MnO2 (space group P42nm), -2% biaxial strain in the (001) plane by DFT (PBE) → cell parameter a 4.350 Å, c 2.916 Å, D<sub>calc</sub> 5.234 g/cm³, nearest-neighbor distance averaged over all atoms 1.866 Å, minimum first-shell coordination distance d<sub>min</sub> of Mn 1.866 Å, first-shell Mn bond distance (max.) 1.901 Å; vs expt.: unstrained MnO2 (phase not stated): density = 5 g/cm³ (298 K)
tetragonal Be<sub>12</sub>Pt (space group I4/mmm), uniaxial strain ε = +2.25% along [001] by DFT-LDA → volume 8.0 Å3/atom